Computed values

With harmonic transition-state theory on r2SCAN+rVV10//rev-vdW-DF2, we obtain for the reaction Rh(EtCp)(cod)* → Rh(cyclo[C(CHCH3)CHCHCHCH])(cod)* + H* on Rh(211) precovered with 11.2 H per nm² (1.78 nm² cell, cod: 1,5-cyclooctadiene) (remark: the same calculation in rev-vdW-DF2 missed its lab check on clean surfaces' barriers; the slab's lower magnetic state isn't used; may be too fast, as any rise to the separated fragments isn't counted) a common logarithm of the reaction probability per surface collision from the gas phase at 300 °C, layer blocking not included of 0.0.

Calculations on the reaction MoHCp(CO)3* → MoH(cyclo[CCHCHCHCH])(CO)3* + H* on Mo(110) precovered with 11.4 H per nm² (1.75 nm² cell) with harmonic transition-state theory on rev-vdW-DF2 (remark: this method missed its lab check on clean surfaces' barriers; the barrier may be far too high, as the path may not begin at the reactant's lowest pose; may be too fast, as any rise to the separated fragments isn't counted) yield a common logarithm of the reaction probability per surface collision from the gas phase at 300 °C, layer blocking not included of 0.0.

Calculations on the reaction IrCp(CO)2* → Ir(cyclo[CCHCHCHCH])(CO)2* + H* on Ir(111) precovered with 1.9 (Cp) per nm² (1.61 nm² cell) with harmonic transition-state theory on r2SCAN+rVV10//rev-vdW-DF2 (remark: the same calculation in rev-vdW-DF2 missed its lab check on clean surfaces' barriers; the layer has a lower arrangement that the search missed; may be too fast, as any rise to the separated fragments isn't counted) yield a common logarithm of the reaction probability per surface collision from the gas phase at 300 °C, layer blocking not included of 0.0.

Calculations on the elementary step AlH$_3$(N(CH$_3$)$_3$)(ads) → AlH$_2$(N(CH$_3$)$_3$)(ads) + H(ads) on Ru(0001) bearing an O precoverage of 9.8 nm⁻² (1.02 nm² cell) with harmonic transition-state theory on optB88-vdW//rev-vdW-DF2 (remark: the same calculation in rev-vdW-DF2 missed its lab check on clean surfaces' barriers; the layer rearranges into a higher form than its reference, and a lower one may exist; any barrier to entering the layer is left out; may be too fast, as any rise to the separated fragments isn't counted) yield a common logarithm of the reaction probability per surface collision from the gas phase at 300 °C, layer blocking not included of 0.0.